Calculated properties

According to DFT (r2SCAN), tetragonal Ga$_4$PtRh (P4/mmm) has a main component V$_{zz}$ of the EFG tensor at Pt of -1.16 ×10²¹ V/m² and an EFG asymmetry parameter η at the Pt site of 0.00.
According to r2SCAN + spin-orbit coupling, orthorhombic distrontium silicide (remark: The undoped crystal's own electrons and holes change the coefficient by 10 μV/K or more up to 10¹⁸ per cm³ at 600 K and up to 10¹⁹ at 900 K, and the second set's often at heavier doping and lower temperature too. Those values, of which some even have their sign reversed, hang on the gap, and on giving electrons and holes the same relaxation time. r2SCAN usually makes a gap too narrow) has an intrinsic Seebeck coefficient along the c axis at room temperature of -660 μV K⁻¹.
At the GW (G0W0 from HSE06) level, tetragonal CuAg$_2$AsSe$_4$ (I$\bar{4}$) shows a calculated minimum direct energy gap of 0.62 eV.
At the DFT (r2SCAN) level, monoclinic Pt$_2$IrGe$_4$ (C2/m) shows a main component V$_{zz}$ of the EFG tensor at Ir of 21.8 ×10²¹ V/m², an EFG asymmetry parameter η at the Ir site of 0.75, a magnitude of C$_Q$(Ir) of 430 MHz, an Ir NQR frequency ν$_{NQR}$ (highest line) of 234 MHz, a main component V$_{zz}$ of the EFG tensor at Pt of 17.4 ×10²¹ V/m² and an EFG asymmetry parameter η at the Pt site of 0.67.
At the r2SCAN + spin-orbit coupling level, monoclinic Pt$_6$Co$_2$Fe (C2/m) shows an orbital moment μ$_L$ of Fe for spins parallel to [1 0 −0.23] of 0.061 Bohr magnetons, an orbital moment μ$_L$ of Co for spins parallel to [1 0 −0.23] of 0.062 Bohr magnetons, an orbital moment μ$_L$ of Fe for spins parallel to [0.47 0 1] of 0.070 Bohr magnetons and an orbital moment μ$_L$ of Co for spins parallel to [0.47 0 1] of 0.058 Bohr magnetons.
At the HSE06 + spin-orbit coupling level, the In$_{0.125}$Al$_{0.625}$Ga$_{0.25}$N–Al$_{0.8125}$In$_{0.1875}$N heterointerface (substrate: AlN(10$\bar{1}$0)) (remark: this method failed a lab check: barrier for holes) shows a valence band discontinuity ΔE$_v$ (positive if higher in In$_{0.125}$Al$_{0.625}$Ga$_{0.25}$N) of 0.192 eV.
According to r2SCAN + spin-orbit coupling, Al5P3Se3 (Pmm2) has a thermoelectric power of the undoped crystal parallel to the a axis at 900 K of 16 μV K⁻¹.
At the r2SCAN shifted to the HSE06 gap level, monoclinic Pb$_2$OsO$_6$H (Cm) shows a n at 589 nm of 2.08.
According to r2SCAN + spin-orbit coupling, orthorhombic PtCoMnNb (Pmmm) has a magnetic anisotropy energy density of 1.53 MJ/m³, a magnetic anisotropy energy (MAE) of 0.27 meV per magnetic atom, an anisotropy field of 6.5 T, a hardness parameter κ of 2.33 and a theoretical (BH)_max of 70 kJ/m³.
At the DFT (r2SCAN) level, trigonal Zn$_6$AuZr$_2$ (P$\bar{3}$m1) shows a magnitude of C$_Q$(Au) of 105 MHz and an Au NQR frequency ν$_{NQR}$ (highest line) of 52.3 MHz.
At the HSE06 + spin-orbit coupling level, electrons in Ag2HgSnSe2S2 (Fmm2) shows an absolute Seebeck coefficient S(T = 300 K) at doping level N = 1e+20 cm⁻³ of -22 μV K⁻¹.
At the r2SCAN + spin-orbit coupling level, rhombohedral Mn$_3$Mo$_2$Si (R$\bar{3}$m) shows an orbital moment μ$_L$ of Mn for spins parallel to [0.31 0.62 1] of 0.014 Bohr magnetons and an orbital moment per Mn atom (M ∥ a) of 0.020 Bohr magnetons.
According to DFT (r2SCAN), the 193Ir Mössbauer spectrum of Y3IrSn2 (Pnma) has an electric quadrupole splitting at the iridium nucleus of 6.30 mm/s, a main component V$_{zz}$ of the EFG tensor at Ir of 40.8 ×10²¹ V/m² and an EFG asymmetry parameter η at the Ir site of 0.06.
According to r2SCAN+U, triclinic V$_3$BaO$_8$ (P$\bar{1}$) has a root-mean-square displacement of vanadium along the c axis at 298 K of 0.087 Å.
According to r2SCAN+rVV10 shifted to the HSE06 gap, KGeICl2 (P21/m) has a reciprocal dispersive power of 7.1.
At the r2SCAN+U level, monoclinic U$_2$(C$_2$O$_4$)F$_6$·2H$_2$O (C2/c) (temperature: 300 K) shows a 4ph percentage of the scattering rate of heat-carrying modes of 9 and a percentage of lattice thermal conductivity from wave-like tunnelling of 17.
At the r2SCAN with HSE06 band edges level, a magnesium atom occupying a scandium lattice site in double perovskite TaScBa$_2$O$_6$ (at the allowed chemical potentials that minimize its formation energy) shows a midgap formation energy of -0.72 eV.
According to r2SCAN + spin-orbit coupling, tetragonal Zn$_3$Pd$_4$Ni (P4/mmm) has a magnetic anisotropy energy density of -0.22 MJ/m³ and a magnetic anisotropy energy (MAE) of -0.15 meV per magnetic atom.
According to DFT (r2SCAN), tetragonal AuMnAsO (P4/nmm) has a magnitude of C$_Q$(Au) of 52.0 MHz and an Au NQR frequency ν$_{NQR}$ (highest line) of 26.0 MHz.
At the r2SCAN+rVV10 level, triclinic C$_{38}$H$_{32}$Cl$_4$Si$_2$ (P$\bar{1}$) shows an average Bader charge of C of -0.15 e and an average Bader charge of H of 0.03 e.
At the DFT (r2SCAN) level, Si on Al's site next to interstitial H in rhombohedral LaAlO3 (R-3c) shows a metastable (1+/0) level relative to the valence band maximum of 2.35 eV.
According to r2SCAN + spin-orbit coupling, triclinic SnAu$_2$K$_2$S$_4$ (P$\bar{1}$) has an intrinsic thermopower at 900 K with a scattering rate proportional to the density of states of -1016 μV K⁻¹.
At the DFT (r2SCAN) level, orthorhombic AlZnIr$_2$Ca$_2$ (Ibam) shows a magnitude of C$_Q$(Ir) of 61.3 MHz and an Ir NQR frequency ν$_{NQR}$ (highest line) of 33.9 MHz.
At the DFT (r2SCAN) level, tetragonal SnMnZnO$_4$ (P4$_1$22) shows an antiferromagnetic ordering temperature of 62 K, a MFA critical temperature T$_c$ of 196 K, a paramagnetic Curie temperature θ$_p$ of -195 K, a magnon band width of 20 meV, a highest magnon speed of 6.6 km/s and a minimum spin-wave velocity of 3.3 km/s.